Calculated properties

1. In2Ga2As3Sb (space group Cm, No. 8), (010) slab, 4.2 Å film: PBEsol EA 3.69 eV